Computed values

compound; system; functional; remark; result
amorphous In-Ga-O with In:Ga = 1:5; "Ga atom (bonded to 5 O; 3.84 Å from the defect) at interstitial H (charge -1; as H on metal; nearest metals Ga at 1.6 Å, Ga at 1.9 Å, Ga at 2.6 Å, Ga at 2.9 Å and Ga at 3.0 Å)"; HSE06 on r²SCAN geometries; "such values missed their lab check; a learned potential made the glass; usually not the lowest form at this charge"; C_Q(⁷¹Ga) 24.1 MHz
amorphous Ga-Zn-O with Ga:Zn = 2:1; Ga atom (bonded to 4 O at 1.82 to 1.86 Å) (the lower in coupling of 2 such), quenched, defect-free, sample ID 3; LAK on r²SCAN geometries; "such values missed their lab check; a learned potential made the glass"; C_Q(⁷¹Ga) 10.4 MHz
amorphous In-Ga oxide (In:Ga = 1:1); "Ga atom (bonded to 5 O; 3.96 Å from the defect) at interstitial H (charge -1; as a hydroxyl; nearest metals Ga at 2.4 Å, Ga at 2.6 Å, Ga at 2.6 Å, In at 2.7 Å and In at 3.4 Å)"; HSE06 on r²SCAN geometries; "such values missed their lab check; a learned potential made the glass; metals trap two of the electrons, and in HSE06 such forms are almost never as stable as charge +1"; C_Q(⁷¹Ga) 16.3 MHz
amorphous Ga-Zn-O with Ga:Zn = 5:1; "Ga atom (bonded to 4 O; to 5 O without the defect; 3.66 Å from the defect) at an O vacancy (charge 0; the missing O was bonded to 3 Ga and 1 Zn; nearest metals Ga at 1.4 Å, Ga at 1.8 Å, Zn at 2.6 Å, Ga at 2.8 Å and Ga at 3.5 Å)"; HSE06 on r²SCAN geometries; "such values missed their lab check; a learned potential made the glass; includes a lasting rearrangement of the glass"; C_Q(⁷¹Ga) -23.2 MHz
a-InGaZnO (In:Ga:Zn = 1:4:1); "Ga atom (bonded to 4 O and 1 H; to 5 O without the defect; 2.11 Å from the defect) at an O vacancy holding one H (charge +1; as H on metal; the missing O was bonded to 2 Ga and 1 Zn; nearest metals Ga at 1.7 Å, Ga at 2.2 Å, Zn at 2.7 Å, Ga at 2.9 Å and Ga at 3.5 Å)"; LAK on r²SCAN geometries; "such values missed their lab check; a learned potential made the glass"; C_Q(⁷¹Ga) -34.7 MHz
amorphous In-Ga-Zn oxide (In:Ga:Zn = 2:3:1); "Ga atom (bonded to 4 O; to 5 O without the defect; 2.79 Å from the defect) at an O vacancy (charge +2; the missing O was bonded to 2 In and 1 Ga; nearest metals In at 2.1 Å, In at 2.4 Å, Ga at 2.8 Å, Ga at 3.1 Å and Zn at 3.3 Å)"; HSE06 on r²SCAN geometries; "such values missed their lab check; a learned potential made the glass; includes a lasting rearrangement of the glass"; C_Q(⁷¹Ga) 18.2 MHz
amorphous In-Ga-O with In:Ga = 1:2; "Ga atom (bonded to 5 O; 2.74 Å from the defect) at interstitial H (charge -1; as a hydroxyl; nearest metals Ga at 2.4 Å, Ga at 2.5 Å, Ga at 2.7 Å, Ga at 2.8 Å and In at 3.2 Å)"; HSE06 on r²SCAN geometries; "such values missed their lab check; a learned potential made the glass; it may ionize in a larger cell; metals trap two of the electrons, and in HSE06 such forms are almost never as stable as charge +1"; C_Q(⁷¹Ga) 21.5 MHz
amorphous InGaZnO4; "Ga atom (bonded to 4 O; 3.28 Å from the defect) at an O vacancy with one H 3.4 Å away (charge -1; as H on metal; the missing O was bonded to 3 In and 1 Ga; the metals nearest to the vacant site are Ga at 1.5 Å, Zn at 1.9 Å, Ga at 2.2 Å, Zn at 3.2 Å and Ga at 3.3 Å)"; HSE06 on r²SCAN geometries; "such values missed their lab check; a learned potential made the glass; metals trap two of the electrons, and in HSE06 such forms are almost never as stable as charge +1"; C_Q(⁷¹Ga) 11.9 MHz
glassy Ga₂O₃; "Ga atom (with a share of the trapped electrons; neighbours O at 1.88, 1.92 and 1.93 Å; nearest metal Ga at 2.78 Å; 1.42 Å from the defect) at an O vacancy (charge 0; the missing O was bonded to 3 Ga; nearest metals Ga at 1.4 Å, Ga at 1.7 Å, Ga at 2.5 Å, Ga at 3.3 Å and Ga at 3.4 Å)"; HSE06 on r²SCAN geometries; "such values missed their lab check; a learned potential made the glass"; "C_Q(⁷¹Ga) -23.8 MHz; quadrupolar asymmetry 0.22"
amorphous In-Ga-Zn oxide (In:Ga:Zn = 1:3:6); "Ga atom (bonded to 4 O; 3.75 Å from the defect) at an O vacancy holding one H (charge +1; as H on metal; the missing O was bonded to 4 Zn; nearest metals Zn at 2.0 Å, Zn at 2.0 Å, Zn at 2.9 Å, Zn at 2.9 Å and Zn at 3.3 Å)"; DFT (r2SCAN); "such values missed their lab check; a learned potential made the glass"; "C_Q(⁷¹Ga) 18.6 MHz; quadrupolar asymmetry 0.60"
amorphous Ga-Zn oxide (Ga:Zn = 1:1); "Ga atom (bonded to 4 O; 3.83 Å from the defect) at an O vacancy holding one H (charge +1; as H on metal; the missing O was bonded to 2 Ga and 1 Zn; nearest metals Ga at 1.8 Å, Ga at 1.9 Å, Zn at 2.6 Å, Zn at 2.9 Å and Ga at 3.3 Å)"; DFT (r2SCAN); "such values missed their lab check; a learned potential made the glass"; "C_Q(⁷¹Ga) 9.4 MHz; quadrupolar asymmetry 0.87"
a-InGaZnO (In:Ga:Zn = 1:1:2); "Ga atom (bonded to 4 O; 3.97 Å from the defect) at an O vacancy (charge +2; the missing O was bonded to 1 Ga and 3 Zn; nearest metals Zn at 2.2 Å, Zn at 2.3 Å, Zn at 2.3 Å, Ga at 2.7 Å and Zn at 3.2 Å)"; LAK on r²SCAN geometries; "such values missed their lab check; a learned potential made the glass"; C_Q(⁷¹Ga) -17.5 MHz